First-principles data

Formula & Space group & System & Method & Theoretical band gap [eV] \\
\hline
tetragonal Hf$_4$MnRh$_3$ & P4/mmm & - & PBEsol & 0.00 \\
cubic AlC$_4$CuN$_4$ & P$\bar{4}$3m & - & RS-DDH & 6.01 \\
trigonal Cd$_3$Mg$_3$SSe$_5$ & P3m1 & - & HSE06 & 2.07 \\
orthorhombic FeMn & Cmmm & -1.2% isotropic strain within the (010) plane & HSE12s & 0.00 \\